Calculated properties

evGW0@r2SCAN run on BaMgO2 (P4/nmm) finished: calculated band gap = 4.58 eV
r2SCAN meta-GGA run on monoclinic Pb2CdSnTe4 (P2/m, monoclinic) finished: calculated band gap = 0.00 eV
B1WC run on cubic Ca2AuP (Fm-3m, cubic), lattice fixed to that of Ba2AuP finished: calculated band gap = 0.57 eV
PBE0 run on tetragonal ordered Sn0.5Ge0.5O2 (I41md, tetragonal) finished: calculated band gap = 3.79 eV
HSEsol+SOC run on orthorhombic YPb2 (Cmcm, orthorhombic), -1.5% equibiaxial strain in (100) finished: calculated band gap = 0.00 eV
LDA (VWN) run on trigonal MgCd2S3 (P-3m1, trigonal) finished: calculated band gap = 0.67 eV
r2SCAN meta-GGA run on rhombohedral RbLi2YCl6 (R-3, rhombohedral), P = 2 GPa finished: calculated band gap = 5.76 eV
HSE06 hybrid DFT run on tetragonal LaAu5F8 (I-4m2, tetragonal), lattice fixed to that of LaAg5F8 finished: calculated band gap = 1.77 eV
HSE06 hybrid DFT run on hexagonal BiTeF (P63mc, hexagonal) finished: calculated band gap = 1.79 eV
DD-r2SCANH+SOC run on cubic ordered Hg0.25Cd0.75Se (P-43m, cubic) finished: calculated band gap = 1.10 eV
HSE06 hybrid DFT run on cubic Cr3Si (Pm-3n, cubic), -3% equibiaxial strain in (111) finished: calculated band gap = 0.00 eV [experiment: unstrained Cr3Si (A15, Pm-3n): band gap = 0 eV (metallic, no gap)]
GW (G0W0@r2SCAN) run on 2H-YCuO2 (P63/mmc) finished: calculated band gap = 3.70 eV [experiment: YCuO2 (phase not stated): optical gap = 3.5 eV]